{"formula": "MnWO4", "sg": "P2/c", "xc": "r2SCAN+U", "phonon mean free path at 50% cumulative lattice thermal conductivity at room temperature (BTE, r2SCAN+U) [nm]": 20.7, "four-phonon contribution to the total scattering rate of heat-carrying phonons at room temperature (BTE, r2SCAN+U) [%]": 5.0}